DFT results

monoclinic In₃GeBi in #11 by DFT (PBEsol) => volume 25.6 A^3/atom